Computed values

The (110) surface plane of cubic LiCsSeO4 (F-43m, No. 216) (8.6 Å thick film) was studied in HSE06 hybrid DFT, where its mean NN distance equals 1.871 Å, its geometric slab thickness excluding atomic radii equals 8.125 Å and its shortest interatomic distance equals 1.614 Å.
The (10-11) surface plane of trigonal samarium oxysulfide (P-3m1, No. 164) (8.9 Å thick film) was studied in DFT (PBEsol), where its mean NN distance equals 2.313 Å, its geometric slab thickness excluding atomic radii equals 7.739 Å and its shortest interatomic distance equals 2.115 Å.
The (11-20) surface plane of hexagonal Zr4GeC2S (P-6m2, No. 187) (5.0 Å thick film) was studied in r2SCAN meta-GGA, where its mean NN distance equals 2.318 Å, its geometric slab thickness excluding atomic radii equals 3.897 Å and its shortest interatomic distance equals 2.169 Å.
Within r2SCAN meta-GGA, the (101) surface plane of tetragonal Cr2MoW3 (P4/mmm, No. 123) (11.6 Å thick film) is found to have a mean NN distance of 2.559 Å, a geometric slab thickness excluding atomic radii of 10.23 Å and a shortest interatomic distance of 2.462 Å.
The (11-20) surface plane of rhombohedral lutetium sesquitelluride (R-3, No. 148) (3.7 Å thick film) was studied in HSE06 hybrid DFT, where its mean NN distance equals 2.872 Å, its geometric slab thickness excluding atomic radii equals 2.497 Å and its shortest interatomic distance equals 2.833 Å.
Within DFT (PBEsol), a (11-20) slab of ReCsCl6 (roughly 14 angstroms thick, using the ordered phase's crystallographic axes, outermost chlorine atoms replaced by iodine) is found to have a mean NN distance of 2.486 Å, a thickness between the outermost atoms of 13.91 Å and a separation between a replacement atom and the closest atom in the rest of the thin film of 2.649 Å.
A two-dimensional (2D) nanosheet of monoclinic CoMnO4 (C2/m, No. 12) (1-layer slab) was studied in r²SCAN+D3(BJ), where its mean NN distance equals 1.873 Å, its thickness between the outermost atoms equals 1.898 Å, its cell parameter a equals 2.833 Å and its b-axis length equals 4.861 Å.
Within r2SCAN meta-GGA, the (010) surface plane of orthorhombic Mo2TaTi (Cmcm, No. 63) (8.9 Å thick film) is found to have a mean NN distance of 2.677 Å, a geometric slab thickness excluding atomic radii of 6.640 Å and a shortest interatomic distance of 2.631 Å.